DFT results

## rutile TiO2 with 1 In for Ti and 1 interstitial H in 16 formula units, lowest arrangement found, stress-free, space group P1, the ideal rutile cell's axes a ≤ b
PBEsol results
remark: the same calculation in r2SCAN+rVV10 missed its lab check; the rutile cell can't hold a distortion that may lower it; the cell is polar, so this may be a frozen ferroelectric's response; undoped rutile TiO2 comes out much too soft
soft-mode frequency along a: 100 cm-1
soft-mode frequency along b: 53 cm-1
soft-mode frequency along c: 62 cm-1
soft-mode share of the ionic permittivity along a: 0.11
soft-mode share of the ionic permittivity along b: 0.22
soft-mode share of the ionic permittivity along c: 0.33

## transition-state structure for H diffusing into Ti5Si3(0001) (Si/Ti termination), the most weakly bound atom of an adsorbed layer of 10.4 H atoms/nm² (5 per cell), with the others left on the surface, between its most stable site on the surface and that up to 2.15 Å deep
rev-vdW-DF2 results
remark: the highest saddle may be that of a move along the surface; the saddle leads to a state with another adatom moved
largest displacement of a host atom (in the cell, from all its H atoms together): 0.21 Å
strain energy of the host lattice (in the cell, from all its H atoms together): 0.33 eV

## Ta (Im-3m), randomly distributed substitutional Ga on Ta sites, 3.0 per 100 lattice sites
r2SCAN on PBEsol geometries results
rough share of the projected density of states at the Fermi level (on Ta): 100 %
rough share of the projected density of states at the Fermi level (on Ga): 0.0 %

## the reactant complex of the gas-phase protolysis MoCp2Cl2 + HCOOH → Mo(HCOO)CpCl2 + CpH, singlet
PBE0-D3(BJ)//ωB97X-D3(BJ) results
remark: not checked against measurements
enthalpy at 298 K relative to the separated reactants: -54.3 kJ/mol

## hydroxylated α-Al2O3(0001) surface with 15.3 bridging OH groups per nm², band of the O-H stretch of hydrogen-bonded OH bonded to two Al (one mode per cell) at the reacting site after the step O-SiMe3* + Al2Me6 → O-Al2Me5* + SiMe4 (earlier: SiMe3(NMe2) binds at O-H and loses NMe2 as HNMe2), 1.4 nm² cell
PBEsol results
remark: the product may have lower forms
mean length of the stretching bonds: 0.985 Å

## amorphous In-Ga oxide (In:Ga = 1:1), O atom (neighbours Ga at 1.83 Å (which has 4 O), Ga at 1.90 Å (4 O), In at 2.13 Å (6 O)), defect-free, quenched sample 6, 1 eV broadening, energy scale calibrated to ZnO's measured peak
r2SCAN with half a core hole results
remark: not checked against measurements; a learned potential made the glass
peak cross-section of the O K-edge absorption (1st of 2 peaks): 1.30 Mb
peak cross-section of the O K-edge absorption (2nd of 2 peaks): 0.59 Mb

## transition state of the gas-phase abstraction Ni(dmap)2 + CH3 → Ni(CH3N(CH2)CH2CH(CH3)O)(dmap) + CH4, doublet path; dmap: 1-dimethylamino-2-propoxide
ωB97X-D3(BJ) results
remark: spin-contaminated
magnitude of the imaginary frequency: 1782 cm-1
total Hirshfeld charge on the first reactant's atoms: 0.04 e
net spin population on the first reactant's atoms: 0.49

## AlAs, vacancy-H pair (V_{Al}–H_{i}), charge -2, atom: As with 1 H at 1.51 Å and 3 Al at 2.46 Å, 1.5 Å from the defect
r2SCAN ΔSCF results
remark: such values missed their lab check; one k-point can split like atoms by about 0.3 eV
core-level As 3d binding-energy shift (relative to the perfect crystal): -0.16 eV
initial-state part of the As 3d shift (relative to the perfect crystal): -0.31 eV
final-state (screening) part of the As 3d shift (relative to the perfect crystal): 0.15 eV

## amorphous SiO2 with a surface OH density of 4.1 nm⁻², reaction O-Si(NCO)3* + H2O → O-Si(NCO)2(OH)* + HNCO (co-reactant's ligand exchange; following O-H* + Si(NCO)4 → O-Si(NCO)3* + HNCO; the grafted Si is bonded to one O of the surface), 1.45 nm² cell
r2SCAN+rVV10 results
remark: one patch of a glass that a learned potential made
zero-point correction to the activation barrier (from the adsorbed state): -0.14 eV
zero-point correction to the transition-state energy (relative to the separated reactants): -0.05 eV
zero-point correction to the adsorption energy before reaction: 0.09 eV
zero-point correction to the reaction energy (from the separated reactants to the separated products): 0.03 eV

## first transition state in the aqueous cleavage of the B-O bond of B(OH)2-OSi(OH)3 (a cluster model of borosilicate glass) by HF, 2 further explicit waters, etchant at 1 mol/L, associative path; at this point: B-F forms and H transfer
B3LYP-D4/C-PCM results
B-O distance (bond to the leaving group): 1.401 Å
magnitude of the imaginary frequency: 373 cm-1
B-F distance (forming bond): 1.880 Å
angle between the forming bond and the bond to the leaving group: 100 degrees

## a shorted capacitor of polar (Pca21) Hf0.5Zr0.5O2 (111) between Pt(111) electrodes, 6 cation planes thick, ordered alloy, fcc Pt strained to fit the film, abrupt single-domain model, polarization counted from cubic fluorite, with 1/2 O added for each outermost cation at its top interface, polarized away from the top interface
LDA on r2SCAN+rVV10 geometries results
remark: not checked against measurements; an electrode reconstructed; an electrode reconstructed in the reference capacitor; includes any change in the interface's reconstruction
energy change from the stoichiometric interface (relative to O2 at 0 K, uncorrected): -1.11 eV per O added

## β-Si3N4(0001) surface with 6.0 NH2 and 6.0 NH groups per nm², N atom (in a molecule with no bond to the surface; bonded to 2 C and Hf; accepting an H bond from N; one of 4 alike) of intact adsorbed Hf(NMe2)4, coverage 0.67 per nm²
r2SCAN ΔSCF on r2SCAN+rVV10 geometries results
remark: not checked against measurements
core-level N 1s binding-energy shift (relative to N bonded to 2 C and Hf in gaseous Hf(NMe2)4): -0.70 eV
initial-state part of the N 1s shift (relative to N bonded to 2 C and Hf in gaseous Hf(NMe2)4): 0.14 eV
final-state (screening) part of the N 1s shift (relative to N bonded to 2 C and Hf in gaseous Hf(NMe2)4): -0.84 eV

## the aqueous oxidation of the Ge-Ge bond of Ge(OH)2-Ge on an edge of a ten-atom cage cut from germanium and capped with H, as on a (100) face (a cluster model of germanium) by peracetic acid, 3 further explicit waters, etchant at 1 mol/L, multistep oxidation
B3LYP-D4/C-PCM results
remark: this method missed its lab check; B3LYP-D4 and ωB97M-V disagree, so the saddle may be misplaced; ωB97M-V's barriers for Ge and SiGe are far above those from measured etch rates
Gibbs energy rise at 25 °C (between the two points that set ωB97M-V's barrier): 63.5 kJ/mol

## non-crystalline In–Ga–Zn oxide with [In]:[Ga]:[Zn] = 2:1:1, O atom (bonded to 2 In and 1 Ga; 2.84 Å from the defect) at an O vacancy (charge 0; the missing O was bonded to 3 In and 1 Zn; nearest metals Zn at 1.5 Å, In at 2.1 Å, In at 2.1 Å, In at 2.6 Å and In at 3.5 Å)
LAK on r2SCAN geometries results
remark: such values missed their lab check; a learned potential made the glass; it may ionize in a larger cell
quadrupole coupling C_Q of ¹⁷O: 4.40 MHz

## amorphous InGaZnO4 (cooled at 3 K/ps), Zn atom (neighbours O at 1.94, 1.99, 2.00 and 2.02 Å; nearest metal Zn at 3.04 Å; 2.17 Å from the defect) at an O vacancy (charge +2; the missing O was bonded to 2 Ga and 2 Zn; nearest metals Ga at 2.1 Å, Zn at 2.2 Å, Zn at 2.3 Å, Ga at 2.4 Å and In at 3.4 Å)
LAK on r2SCAN geometries results
remark: such values missed their lab check; a learned potential made the glass
quadrupole coupling C_Q of ⁶⁷Zn: 23.2 MHz
field-gradient asymmetry η: 0.25

## one Ar atom on free-standing graphene with a four-atom hole (one C and its three neighbours)
RPBE-D3(0) on r2SCAN+rVV10 geometries results
remark: r2SCAN+rVV10 missed its lab check on the few such cases measured
adsorption energy (in its physisorption well, negative if bound): -0.072 eV